First-principles data

Within r2SCAN+rVV10, the band of the bend of CH bonded to two C and Ru (mixed with the C-C stretch of CH bonded to two C and Ru; the highest in wavenumber of 6 such; 2 modes per cell) at the reacting site after the step RuCp2 → Ru(C5H5)* + C5H5* on clean Al(111) surface (1.1 nm² surface cell) (remark: not checked against measurements; the product may have lower forms) is found to have an IIR per cell (E ⊥ surface) of 0.0 km/mol. Within r2SCAN+rVV10, a supported Ru_5 cluster on bare GaN(10-10) (lowest-energy structure found, unreacted with the surface) (remark: this method missed its lab check; the intact adatom is only metastable; a larger cell may hold a lower, longer shape) is found to have an Eb = [n E_adatom/slab − E_cluster/slab − (n − 1) E_slab]/n of 1.57 eV and an energy to remove one atom from the cluster as an isolated adatom of 2.34 eV. Within rev-vdW-DF2, Pd in place of one Mo atom 2.3 Å below the Mo/Si-terminated tetragonal MoSi2(110) surface is found to have a vertical position of Pd above the clean surface's outermost atoms of -2.32 Å, a displacement Δr of Pd from its nominal lattice site of 0.01 Å, a nearest-neighbor Pd–Si distance of 2.61 Å, a nearest-neighbor Pd–Mo distance of 3.13 Å, a Bader charge on Pd of -0.60 e and a maximum displacement of the host atoms of 0.21 Å. Within DFT-HSE06, Sb on N's site in wurtzite AlN in P63mc (charge +3, spin 3/2, about C3v symmetry, nucleus: Sb with 4 Al at 2.54 to 2.55 Å, part of the defect and with the most spin) (remark: the ground state is unsure) is found to have an e²qQ/h for ¹²¹Sb of 81.9 MHz, an asymmetry parameter of the electric-field-gradient (EFG) tensor of 0.00, a site spin magnetisation (Voronoi-cell integration) of 1.325 electrons, an integrated s spin density inside the atomic PAW sphere of 0.025 electrons, a site-projected net spin of p character (PAW sphere) of 0.990 electrons and an atomic d spin population ρd (PAW sphere) of 0.011 electrons. Within DFT-r2SCAN, diamond (Fd-3m) with Sn_C defects at a concentration of 2.8×10²¹ cm⁻³ (site fraction 1.56%) (regularly spaced neutral dopants, constrained to the pristine r2SCAN cell) is found to have an average linear lattice strain if the cell were allowed to relax of 1.612 % and a doping-induced linear strain coefficient β (ε = βN) of 5.82 Å^3. Within LC-ωPBE-D3(BJ)/SMD//B3LYP-D4, the aqueous reaction Si(OH)3-OH + H3PO4 (Si-O bond cleavage) (1 further explicit water, etchant at 1 mol/L, associative path) (remark: this method missed its lab check) is found to have a reactant-complex free energy at 25 °C, referenced to the free reactants of 10.4 kJ/mol, a ΔG of the first intermediate (adduct) vs. separated reactants at 25 °C of 51.7 kJ/mol, a Gibbs energy ΔG of transition state 2 (transfer of hydrogen) relative to the infinitely separated reactants at 25 °C of 53.3 kJ/mol, a Gibbs free energy of the second intermediate (adduct) relative to the separated reactants at 25 °C of 34.3 kJ/mol, a free energy at 25 °C of the third activated complex (cleavage of the Si-O bond) with the separated reactants taken as zero of 38.2 kJ/mol and a relative free energy of the product complex (PC) at 25 °C, with the sum of the isolated reactants set to zero of 11.0 kJ/mol. Fe on Si's site at the 90° Shockley partial in Si in Fd-3m (Burgers vector 1/6⟨112⟩, line along ⟨110⟩, glide plane (111), core structure: glide set, with the single-period reconstruction, one defect per 15.4 Å of line) was studied in HSE06 on r2SCAN geometries (remark: the same calculation in r2SCAN missed its lab check), where its defect–dislocation binding energy at EF = EV + 0.1 eV, positive for attraction equals 1.46 eV and its defect–dislocation binding energy at EF = EV + 0.98 eV, positive for attraction equals 1.20 eV. the aqueous GaCl2(H2O)-SbH2 + OH⁻ reaction (Ga–Sb cleavage, GaSb cluster model) (3 extra explicit H2O, [etchant] = 1 M, hydrolysis pathway) was studied in ωB97M-V/C-PCM//B3LYP-D4 (remark: this method missed its lab check; the change with temperature is unreliable; the metal has fewer neighbors than in many solids, so may react far more easily than its film; the metal may hold too few waters; ωB97M-V's barriers on metals are below measured ones), where its log10 of the pseudo-first-order Eyring rate constant per bond in s⁻¹ at 80 °C and 1 mol/L etchant equals -0.3. Within ωB97X-D3(BJ), the gas-phase protolysis MoO2(acac)2 + (CH3)3CNH2 → MoO2((CH3)3CNH)(acac) + Hacac (Hacac: acetylacetone (enol), acac: acetylacetonate) is found to have a r(Mo–O) of the reacting bond in the first reactant of 2.00 Å, a Mayer bond order of the reacting Mo-O bond in the first reactant of 0.95, a Hirshfeld partial charge on the Mo atom of the first reactant of 0.93 e, a second reactant's reacting H–N bond length of 1.02 Å and a MBO of the reacting H–N bond in reactant 2 of 0.99. Within DFT-r2SCAN, Fe at an interstitial site (Fe_i) in monoclinic zirconia in P21/c (at the lowest point of the migration energy curve) (remark: not checked against measurements) is found to have a relaxation volume of the defect with charge 0 of 7.5 Å^3. Within r2SCAN+rVV10, the etch step SOCl2(g) → Cl (on 1 Hf) + SOCl (on 1 Hf and 1 O), with the surface's O-Hf formed, and Hf-O parted (SOCl2 breaking its S-Cl bond) on clean amorphous HfO2 surface (1.19 nm² supercell) (remark: one patch of a glass that a learned potential made) is found to have a transition-state Bader charge of the reacting Hf atom of 2.66 e, a transition-state Bader charge of the reacting O atom of -1.22 e, a transition-state Bader charge of the reacting S atom of 1.84 e and a transition-state Bader charge of the reacting Cl atom of -0.38 e. the reaction Zr(MeCp)2(CH3)* → Zr(MeCp)(CH3)* + (MeCp)* on Si-terminated ZrSi2(021) (axes c < a < b) was studied in RPBE//rev-vdW-DF2 (remark: DFT didn't follow the whole path; further bonds break past the saddle), where its transition-state energy relative to the adsorbed reactant equals 0.79 eV. The reaction Si-F + H2S → Si-SH + HF of one molecule with one Si-F bond in fluorinated silica glass (SiOF) at 7 at.% F (simulated as Si36F8O68) (at one 1.58 Å bond picked as typical, with the attacked Si bonded to F at 1.58, O at 1.61, O at 1.61 and O at 1.61 Å, and the leaving F to 1 Si, in the product) was studied in r2SCAN+rVV10 (remark: the glass is a bond-switching model), where its Si···S separation of the attacked centre and the guest molecule's S equals 2.09 Å. An O atom (bonded to 1 In, 1 Ga and 1 Zn; 3.08 Å from the defect) at interstitial H (charge +1; as a hydroxyl; nearest metals Zn at 2.3 Å, Zn at 2.5 Å, Ga at 2.7 Å, Ga at 3.0 Å and In at 3.0 Å) in melt-quenched amorphous InGaZnO4 (quench rate 270 K/ps) was studied in DFT-r2SCAN (remark: not checked against measurements; a learned potential made the glass; without the cell's charged background, about 0.2 eV higher per unit of positive charge; with the core hole its sign may differ), where its initial-state contribution to the O 1s binding energy shift from the average over O atoms in the defect-free film equals -0.26 eV and its initial-state chemical shift of the O 1s XPS binding energy from the same atom's defect-free value equals -0.02 eV. Within DFT-r2SCAN, a Ga atom (bonded to 4 O at 1.79 to 1.92 Å) in amorphous In-Ga-Zn oxide (In:Ga:Zn = 1:1:2) (defect-free, quenched sample 7) (remark: such values missed their lab check; a learned potential made the glass) is found to have a ⁷¹Ga quadrupolar coupling constant C_Q of 27.1 MHz and an EFG tensor asymmetry of 0.87. the aqueous equilibrium [TeO(C2H3O2)(OH)4]⁻ + C2H4O2 ⇌ [TeO(C2H3O2)2(OH)3]⁻ + H2O (ligand, in any protonation state: acetate) was studied in PBE0-D3(BJ)/SMD//B3LYP-D4 with no outer waters (remark: not checked against measurements, and ωB97M-V/SMD's mean absolute error on binding constants is 9.3 log units), where its decadic logarithm of Keq at 25 °C equals -3.0.